orthorhombic ordered Hf$_{0.5}$Zr$_{0.5}$O$_{2}$ in Cmmm | DFT-PBEsol | ΔE relative to P21 65.10 meV atom⁻¹
SiO2 in P6222 | BKS (force field) | ΔE relative to P21 -56.48 meV atom⁻¹